Computed values

According to PBEsol on HSE06 geometries, the Ca-Ti pair (Ca_Al–Ti_Al) in 2H-AlN (charge +1, spin 1/2, about C1 symmetry, nucleus: Ti with 4 N at 1.85 to 1.93 Å, part of the defect, 4.76 Å from the atom with the most spin) (remark: not checked against measurements; the sign means little, as η is near 1) has a ⁴⁷Ti QCC of -19.2 MHz.
According to harmonic transition-state theory on optB88-vdW//rev-vdW-DF2, the reaction Al(C2H5)3* → Al(C2H5)2* + C2H5* on Al-terminated θ-CuAl2(001) precovered with 6.2 I per nm² (1.46 nm² cell) (remark: the same calculation in rev-vdW-DF2 missed its lab check on clean surfaces' barriers; may be too fast, as any rise to the separated fragments isn't counted) has a decadic logarithm of the forward rate coefficient in s⁻¹ at 200 °C of -3.1, a decadic logarithm of the forward rate coefficient in s⁻¹ at 300 °C of -0.7, a decadic logarithm of the forward rate coefficient in s⁻¹ at 400 °C of 1.0 and a log10 γ (reaction probability per gas-phase collision with the surface, no blocking by the layer, 300 °C) of -11.6.
At the r2SCAN level, the V_Ti–He complex in TiSi in Pnma (He coordination: 7 Si + 6 Ti) (remark: rough, from a coarse k-mesh) shows a V_rel of 1.9 Å3.
At the DD-r²SCAN level, La on Zr's site in monoclinic ZrO2 in P21/c (net spin 3 μB at charge +2 and 2 μB at charge +1) (remark: the same atoms are lower as another defect; the host also self-traps holes; from an extrapolated curve; such barriers missed their lab check, and real ones can be far lower) shows a classical activation energy for hole capture at charge +1, from the CC diagram of 0.04 eV and a Marcus activation energy for hole capture by the defect in charge state +1 of 0.05 eV.
According to HSE06, Na on Zn's site next to Na on Zn's site in wurtzite ZnO in P63mc (charge -1, spin 1/2, about Cs symmetry, nucleus: Zn with 4 O at 1.93 to 2.00 Å, 4.59 Å from the atom with the most spin, mean of 2 alike) has an eQV_zz/h (⁶⁷Zn) of -8.53 MHz, a η of 0.46, a Voronoi spin population of the atom of 0.001 electrons and a Nd↑ − Nd↓ in the atom's PAW sphere of 0.001 electrons.
At the HSE06 level, oxygen-vacancy–nitrogen complex near the interface of an amorphous Al2O3 film on amorphous InGaZnO4 (d_int = 0.7 Å (in a-InGaZnO4, from interface #2)) (remark: one site in one model; a lower structure may be missing; the passivant doesn't stay bonded at the defect; includes a wider rearrangement of the stack; an unsure charge correction; its depth differs with its charge; not checked against measurements) shows a binding energy Eb referenced to an isolated N atom, positive for a bound state, for the Fermi level at the valence band maximum of amorphous InGaZnO4 of 7.87 eV and an energy released on binding a free N atom, with the Fermi level at mid-gap of amorphous InGaZnO4 of 3.93 eV.
At the LAK on r²SCAN geometries level, an O atom (bonded to 2 In and 2 Zn; 2.97 Å from the defect) at interstitial H (charge -1; as H on metal; nearest metals Zn at 1.6 Å, Zn at 1.6 Å, In at 2.9 Å, In at 2.9 Å and In at 3.2 Å) in amorphous In-Zn-O with In:Zn = 1:1 (remark: such values missed their lab check; a learned potential made the glass; usually not the lowest form at this charge; includes a lasting rearrangement of the glass) shows a ¹⁷O quadrupolar coupling constant C_Q of -3.75 MHz.
At the r2SCAN level, Cd on Ti's site in TiSi2 in Cmcm (rich limits set by the pure elements or spontaneous vacancies, ignoring other compounds) (remark: not checked against measurements) shows a Cd impurity formation energy in the Ti-rich limit, referenced to bulk Cd of 5.18 eV and a Cd impurity formation energy in the Si-rich limit, referenced to bulk Cd of 3.77 eV.
According to PBEsol + Landauer transport, P at the Σ9 (114)[1-10] symmetric tilt grain boundary in fcc Ir (substituting for Ir, 0.8 solute atoms per nm²) (remark: the same calculation in r2SCAN missed its lab check on pure metals' clean boundaries; a lower structure may exist; may not be converged) has an impurity-induced excess boundary resistance (resistance × area) of 0.018 fΩ m², a specific resistance (resistance × area) of 0.561 fΩ m², an average reflection probability R of 53.6 % and a ballistic Landauer conductance per unit area of 0.9562 ×10¹⁵ S/m².
At the HSE06 ΔSCF on r²SCAN+rVV10 geometries level, an N atom (bonded to 2 C and Zr, and to Al of the surface) of intact adsorbed Zr(NEtMe)4 on Al2O3 (amorphous, 7.2 surface OH per nm²) (surface concentration Γ = 0.45 nm⁻²) (remark: its lab check passed, but had no case like this; one small patch, and a learned potential made the glass; the surface is metastable, as it has a lower form; at best metastable, as a reacted form is lower; a bond of the surface opens) shows a N 1s binding energy (referenced to the vacuum level of the adsorbate-free surface, calibrated to one measured line) of 403.46 eV.
According to r2SCAN, the V_Ta–Ar complex in TaN in P-62m (lowest-energy Ta site, Ar coordinated by 3 N and 1 Ta) has a closest Ar-N contact of 2.39 angstrom, a closest Ar-Ta contact of 2.55 angstrom and an Ar–vacancy distance (vacancy on the nearest ideal Ta site) of 0.49 angstrom.
At the rev-vdW-DF2 level, Al(C2H5)3 adsorbed on the Al/Ni-terminated (110) surface of NiAl precovered with 1.2 iPr-amd per nm² (1.64 nm² cell, iPr-amd: N,N'-diisopropylacetamidinate) (remark: the layer rearranges into a higher form than its reference, and a lower one may exist) shows a sum of net atomic Bader charges over the adsorbate of 0.06 e, an adsorption-induced work function shift Δφ of 0.08 eV and a highest-frequency harmonic mode of the adsorbate of 2979 cm⁻¹.
At the rev-vdW-DF2 level, OH adsorbed on Mo(110) precovered with 2.9 (CH3)3CN per nm² (1.75 nm² cell) shows a sum of net atomic Bader charges over the adsorbate of -0.64 e, an adsorption-induced work function shift Δφ of -0.11 eV and a highest-frequency harmonic mode of the adsorbate of 3601 cm⁻¹.
According to CCSD(T)//ωB97X-D3(BJ), gaseous Si(tBu)F3 (name: (tert-butyl)trifluorosilane) (remark: the ion is at best metastable; a dipole-bound anion wouldn't show in this basis) has an adiabatic electron affinity of -0.94 eV.
At the rev-vdW-DF2 with HSE06 band edges level, vanadium (V, which isn't a vacancy) on Ce's site in ceria (CeO2) in Fm-3m (with the pure elements as reservoirs) (remark: not checked against measurements) shows an energy of defect formation with the Fermi level at the gap centre of 4.13 eV and a favoured charge state with the Fermi energy at the middle of the band gap of 1 e.
According to HSE06-D3(BJ)//r²SCAN+rVV10, the ligand transfer F* + Ga(NMe2)3 → NMe2* + GaF(NMe2)2, which hands NMe2 to a top Si atom (originally bonded to 3 O and 1 F) on amorphous SiO2 with 4.1 F per nm² (1.45 nm² cell) (remark: not checked against measurements; one patch of a glass that a learned potential made; the surface is metastable, as it has a lower form) has an initial-state adsorption energy E_ads (negative values indicate binding) of -1.19 eV.